Calculated properties

formula & symmetry & case & functional & remark & result \\
\hline
In-Ga-Zn oxide (amorphous, 2:3:1 metal atomic ratio) & - & O atom (neighbours Ga at 1.89 Å (which has 4 O), Ga at 1.93 Å (5 O), In at 2.23 Å (6 O), In at 2.51 Å (5 O); 3.37 Å from the defect) at an O vacancy holding one H (charge +1; as H on metal; the missing O was bonded to 1 In, 1 Ga and 2 Zn; nearest metals Zn at 1.9 Å, Zn at 2.0 Å, Ga at 2.1 Å, In at 2.4 Å and In at 3.3 Å) & HSE06 on r2SCAN geometries & such values missed their lab check; a learned potential made the glass; the sign means little, as η is near 1 & ¹⁷O quadrupole coupling constant (C_Q) -2.26 MHz; asymmetry parameter η of the electric field gradient tensor 0.96 \\
ruthenium & Fm-3m & compressive loading in the [100] direction, uniaxial stress state & r2SCAN meta-GGA & run without spin, though a magnetic state lies lower at the highest stress; past the first instability in r2SCAN & lateral strain normal to both the load axis and [010] at 16% axial compression 7.8 % \\
reaction Cu(hfac)(cod)(g) + 1/2 N2H4(g) → Cu(s) + Hhfac(g) + cod(g) + 1/2 NHNH(g) & - & Hhfac: hexafluoroacetylacetone (enol), cod: 1,5-cyclooctadiene, hfac: hexafluoroacetylacetonate & RPBE//rev-vdW-DF2 & this method missed its lab check, putting depositions too far uphill & E_elec(products) − E_elec(reactants) 0.35 eV; free energy of reaction, ΔGr, at 200 °C and a partial pressure of 1 bar for each gas -0.57 eV; free energy of reaction, ΔGr, at 300 °C and a partial pressure of 1 bar for each gas -0.74 eV; free energy of reaction, ΔGr, at 400 °C and a partial pressure of 1 bar for each gas -0.91 eV \\
second transition state in the aqueous oxidation of the Si-Si bond of SiH2(OH)-SiH3 (a cluster model of silicon) by H2O2 with NH3 & - & 3 further explicit waters, etchant at 1 mol/L, its parts already together, multistep oxidation; at this point: Si-O forms, Si-Si breaks, O-O breaks and H transfer & ωB97M-V/SMD//B3LYP-D4 & - & Si(central)–Si(leaving) Wiberg index 0.74; intrinsic atomic orbital (IAO) charge on the Si center 1.01 e; leaving Si atom charge (IAO) 0.26 e \\
HfZrO4 & Pc & C on O's site next to Y on Hf's site, polar orthorhombic phase, Hf and Zr in alternate (001) planes, charge +1, at a 3-fold site of O, C1 symmetry & PBEsol at r2SCAN's lattice & - & mean separation of the defect's carbon atom from 2 neighbouring oxygen atoms 1.486 Å \\
β-Si3N4(0001) surface with 6.0 NH2 and 6.0 NH groups per nm² & - & C atom (in a molecule with no bond to the surface; bonded to O and Co; one of 6 alike) of intact adsorbed dicobalt hexacarbonyl tert-butylacetylene, surface coverage 0.67 nm⁻² & r2SCAN+rVV10 & - & bonded C–O distance 1.14 Å; bonded C–Co distance 1.78 Å; height along the surface normal, measured from the adsorbate-free slab's topmost heavy atom 3.1 Å \\
tetragonal rutile tin dioxide & - & Cr at the Sn position (Cr_Sn), charge 0, spin 1, about D2h symmetry, nucleus: O with 1 Cr at 1.96 Å and 2 Sn at 2.08 Å, 1.96 Å from the atom with the most spin, mean of 4 alike & DD-PBE0 on HSE06 geometries & - & ¹⁷O isotropic hyperfine coupling constant 2.46 MHz; ¹⁷O dipolar hyperfine coupling T (A∥ = a_iso + 2T) 1.80 MHz; eQV_zz/h at the ¹⁷O nucleus 5.96 MHz; net unpaired spin inside the atomic Voronoi polyhedron 0.001 electrons \\
undercoordinated Si atom with three O neighbours near the interface in model 4 of SiO2 on Si(001) & - & 3.3 Å into the amorphous SiO2 from interface 1, total charge 0, reaction: Si• + HF → Si-F + H & r2SCAN meta-GGA & one path at one site in one model; the released atom ends up bonded, not free; the reactants have a lower arrangement; not checked against measurements & IS energy referenced to the separated reactants, neutral dangling bond and gas-phase HF -0.08 eV \\
amorphous As2Se3 & - & reaction Se-Se + HCl → Se-Cl + H-Se of one molecule with one Se-Se bond, at one 2.35 Å bond picked as typical, with the attacked Se bonded to 1 Se and 1 As, and the leaving Se to 1 Se and 1 As at an angle of 103° to the bond, in the product & r2SCAN+rVV10 & a learned potential made the glass & Bader charge on the attacked Se atom 0.14 e; partial charge (Bader) on the leaving Se -0.09 e; QTAIM charge of the molecule's Cl atom -0.36 e; QTAIM charge of the transferred H atom -0.04 e \\
α-alumina & R-3c & Ga–Cu defect pair (Ga_Al–Cu_i), charge +2, spin 1/2, about C1 symmetry, nucleus: O with 1 Cu at 1.91 Å and 4 Al at 1.91 to 2.09 Å, 1.91 Å from the atom with the most spin & HSE06 hybrid DFT & - & ¹⁷O isotropic hyperfine coupling constant -37.8 MHz; ¹⁷O dipolar hyperfine coupling T (A∥ = a_iso + 2T) -16.3 MHz; eQV_zz/h at the ¹⁷O nucleus 2.56 MHz; ηQ 0.76; net unpaired spin inside the atomic Voronoi polyhedron 0.085 electrons; integrated s spin density inside the atomic PAW sphere 0.005 electrons \\
anatase titanium dioxide & - & vanadium at the Ti position, total magnetic moment 1 μB for q = 0 and 2 μB for q = -1 & HISS & the carrier changes its orbital on the way; from an extrapolated curve; such barriers missed their lab check, and real ones can be far lower & classical electron trapping barrier from configuration-coordinate potential energy curves, defect charge 0 before capture 0.00 eV \\
surface reaction SiH(CH3)3_ads → Si(CH3)3_ads + H_ads on Mo(110) with 5.3 × 10¹⁴ cm⁻² of preadsorbed I & - & A = 1.12 nm² & r2SCAN+rVV10//rev-vdW-DF2 & the same calculation in rev-vdW-DF2 missed its lab check on clean surfaces' barriers & forward activation barrier from the adsorbed reactant 0.49 eV \\
rhombohedral LaAlO3 & R-3c & vanadium (V, which isn't a vacancy) on Al's site, in its lowest form at each charge & DD-r2SCAN & not checked against measurements & E(1+/0) - E_VBM 3.03 eV \\
orthorhombic antimony trisulfide & - & Br at the S position (Br_S), substitutional on Wyckoff letter c (multiplicity 4), antimony coordination number 3, mean neighbour distance 2.75 Å & r2SCAN+rVV10 & - & nearest-neighbour Br–Sb distance, charge state +1 2.89 Å; bromine displacement from the lattice site in the +1 charge state 0.08 Å; nearest-neighbour Br–Sb distance, charge state -1 2.70 Å; bromine displacement from the lattice site in the -1 charge state 0.10 Å \\
amorphous gallium zinc oxide with an atomic Ga:Zn ratio of 2:1 & - & interstitial H (charge -1; with two electrons trapped on metals) & r2SCAN meta-GGA & not checked against measurements; a learned potential made the glass; with the core hole its sign may differ; some sites may ionize in a larger cell; some sites aren't minima in HSE06; most sites include a lasting rearrangement of the glass & initial-state O 1s ΔBE scatter (1σ) among 34 sites, each averaged over O within 4 Å of the defect excluding hydroxyl O, relative to the same atoms without the defect 0.12 eV \\
amorphous indium zinc oxide with an atomic In:Zn ratio of 2:1 & - & In atom (bonded to 5 O; 3.97 Å from the defect) at interstitial H (charge +1; as a hydroxyl; nearest metals In at 2.5 Å, In at 2.6 Å, Zn at 2.7 Å, In at 2.8 Å and Zn at 2.9 Å) & LAK on r2SCAN geometries & such values missed their lab check, which had only other elements; a learned potential made the glass & ¹¹⁵In nuclear quadrupole coupling constant (C_Q) 154 MHz \\
gaseous BHF2 & - & name: difluoroborane & binary-encounter-Bethe (BEB) theory on G0W0 levels//ωB97X-D3(BJ) & not checked against measurements & electron energy at the ionization cross section maximum 110 eV \\
InAlP2:Cd (P-4m2, 12.5% of In sites, [Cd] = 1.4×10²¹ cm⁻³) & - & ordered alloy, neutral dopants in a periodic supercell, undoped r2SCAN lattice parameters, without SOC & LAK on r2SCAN geometries & not checked against measurements & energy of the electron valley a fraction 0.21 from Γ toward Z, referenced to the CBM, undoped host 0.137 eV; Δ(E_valley − E_CBM) on doping for the conduction valley at fraction 0.21 from Γ toward Z -0.003 eV; height of the R conduction valley above the conduction band minimum, undoped host 0.324 eV; variation with doping of Ec,R − E_CBM 0.002 eV \\
thermal atomic layer deposition of MoSi2 from MoBr4 followed by SiH3CH3 on the Mo/Si-terminated (110) surface of tetragonal MoSi2 & - & doses: 10 Pa for 2 s then 100 Pa for 10 s, with 5 s purges & a mean-field microkinetic model on RPBE//rev-vdW-DF2 (worse than guessing on published processes) & this model missed its lab check; growth from the precursor alone may be false; saturation is unsure, as dense layers rebuild the surface; self-limited growth, with solid C favoured; the amount may depend on the film's assumed reach & net Mo gain per ALD cycle at a substrate temperature of 400 °C 5.3 atoms/nm²; net Si gain per ALD cycle at a substrate temperature of 400 °C 11 atoms/nm² \\
amorphous indium gallium oxide with an atomic In:Ga ratio of 1:1 & - & In atom (with a share of the trapped electrons; neighbours O at 2.11, 2.20, 2.24 and 2.33 Å; nearest metal In at 2.66 Å; 3.5 Å from the defect) at interstitial H (charge -1; as a hydroxyl; nearest metals Ga at 2.3 Å, Ga at 2.6 Å, In at 2.6 Å, Ga at 2.6 Å and In at 2.7 Å) & r2SCAN ΔSCF & not checked against measurements; a learned potential made the glass; metals trap two of the electrons, and in HSE06 such forms are almost never as stable as charge +1; includes a lasting rearrangement of the glass; without the cell's charged background, about 0.2 eV higher per unit of positive charge & In 3d core-level binding energy shift relative to the In average in the defect-free film -0.43 eV \\
α-cristobalite SiO2(101) with 4.9 single silanols per nm² & - & band of the bend of OH bonded to Hf and Si (one mode per cell) at the reacting site after the step O-Hf(OMe)3* + H2O → O-Hf(OH)(OMe)2* + MeOH (earlier: Hf(OMe)4 monomer binds at O-H and loses OMe as MeOH), 1.6 nm² cell & r2SCAN+rVV10 & such values missed their lab check in r2SCAN+rVV10; the product may have lower forms & ν̃_harm 994 cm-1 \\
Ba-substituted Ruddlesden-Popper Sr4Ti3O10 (2 Ba on Sr sites per 2 f.u.) & - & lowest arrangement found, stress-free, space group Cm, the ideal Ruddlesden-Popper cell's axes a ≤ b & DFT (PBEsol) & the same calculation in PBEsol on the r2SCAN+rVV10 structure missed its lab check & high-frequency dielectric constant along a 5.81; ε∞ (E ∥ b) 5.81; high-frequency dielectric constant along c 5.57 \\
Si(111) surface with all other sites capped by H & - & band of the bend of SiH bonded to three Si (4 modes per cell) at the reacting site after the step B2H6(g) → BH3* + BH3(g) (at two neighbouring top atoms (bare Si and bare Si)), simulation cell of 1.2 nm² & rev-vdW-DF2 & the product may have lower forms & harmonic freq. (intensity-weighted avg.) 598 cm-1 \\
vacant Ga site near the interface of pseudomorphic In0.5Ga0.5As on InP(001) & - & 5.2 Å deep in In0.5Ga0.5As, measured from interface 1, 4-fold coordinated by As & HISS & one site in one model; a broken-symmetry spin state; the same calculation in HSE06 missed its lab check & effective correlation energy U (negative for negative-U behavior), charge state -2 0.24 eV \\